First-principles data

Ag4AlSc5 [P4/mmm], (100) in-plane biaxial strain of +1.5%, no out-of-plane cell relaxation
functional: DFT (PBEsol)
density of electronic states g(E) within roughly 0.2 eV on either side of the Fermi level: 0.782 states/eV per atom
strain energy: 4.777 meV per atom
mean in-plane stress (negative in compression): 2.666 GPa

ordered Cs1.5Rb0.5Se [P-4m2]
functional: hybrid DFT (HSE06)
ρ_calc: 3.642 g cm⁻³
mean nearest-neighbour distance: 3.613 Å
unit-cell edge length a: 5.916 Å
c-axis lattice parameter: 8.365 Å
average Se-site bond length (8 nearest neighbors): 3.623 Å

SeSn3Te2 [P-3m1], +1% [0001] uniaxial strain
functional: AM05
remark: without LO-TO splitting
highest phonon wavenumber at q = 0 (without LO–TO splitting): 143 cm^-1

AuCo2Sn2 [Pmma], using the CuCo2Sn2 cell parameters
functional: DFT (r2SCAN)
magnetic moment per atom: 0.16 μ_B/atom

zeta′-Au5Sn
functional: revTPSS
density of electronic states g(E) within roughly 0.2 eV on either side of the Fermi level: 0.265 states/eV per atom

Fe7Ni [Pmmm]
functional: DFT (PBEsol)
magnetic moment per atom: 2.13 μ_B/atom

CdMg2O4Zn [C2/m]
functional: DFT (PBEsol)
V/N: 10.4 Å³/atom

Ta5C3P2 [R-3m]
functional: optB88-vdW
density of electronic states g(E) within roughly 0.2 eV on either side of the Fermi level: 0.281 states/eV per atom